Crystal, Space group, System, Functional, Remark, E_f [eV]
MoSn5, I4/mcm, "neutral Mo-on-Sn antisite (9-fold site), 24-atom cell, Mo-rich", DFT-PBEsol, -, 2.12
CsBC4N4, No. 15, "neutral missing carbon atom, 40-atom cell, from the pure elements", MACE-MPA-0+D3(BJ) (machine-learned potential), -, 2.16
Zr4InN3, No. 194, "neutral missing nitrogen atom (site 1 of 2), 48-atom cell, from the pure elements", DFT-PBEsol, -, 3.61
Mg6CrMnO8, No. 123, "neutral oxygen self-interstitial, 32-atom cell, from the pure elements", DFT-PBEsol, -, 0.64
CdZn3Sn2O8, R-3m, "neutral Li interstitial, 28-atom cell, from the pure elements", MS0, doubtful: it includes the strain energy of another functional's geometry, -0.64
InAs, P42/mnm, "neutral H interstitial, 32-atom cell, In-rich", PET-OMAD-S (machine-learned potential), -, 0.70
TaW4MoN6, No. 187, "neutral missing nitrogen atom (next to 3 Mo and 3 W), 48-atom cell, from the pure elements", DFT-PBEsol, -, 0.37
MgNiSi, No. 139, "neutral silicon-on-magnesium antisite defect, 30-atom cell, from the pure elements", BEEF-vdW, doubtful: it includes the strain energy of another functional's geometry, 0.80
Hg2Zn6S5Se3, No. 160, "neutral missing sulfur atom (site 2 of 5), 48-atom cell, from the pure elements", optPBE-vdW, doubtful: it includes the strain energy of another functional's geometry, 1.73
ScMnAlS4, No. 74, "neutral scandium-on-manganese antisite defect, 28-atom cell, from the pure elements", MACE-MPA-0 (machine-learned potential), -, -2.88
AgAlSiTe4, No. 82, "neutral missing silicon atom, 35-atom cell, from the pure elements", DFT-PBEsol, -, 2.26
TiV3C2Ge2, No. 156, "neutral germanium-on-vanadium antisite defect (site 2 of 3), 32-atom cell, from the pure elements", optB88-vdW, doubtful: it includes the strain energy of another functional's geometry, 4.88
MnCoPdNi, No. 131, "neutral manganese-on-cobalt antisite defect, 32-atom cell, from the pure elements", PET-OMat-S (machine-learned potential), -, -0.03
Hf2VN3, No. 164, "neutral hafnium-on-vanadium antisite defect, 24-atom cell, from the pure elements", LAK, doubtful: it includes the strain energy of another functional's geometry, -1.29
Zr5Pb3O, P63/mcm, "neutral Pb vacancy, 36-atom cell, from the pure elements", LAK, doubtful: it includes the strain energy of another functional's geometry, 1.85
Pt2CuAl2, P4/mbm, "neutral Al vacancy, 30-atom cell, from the pure elements", r2SCAN+rVV10, -, 2.42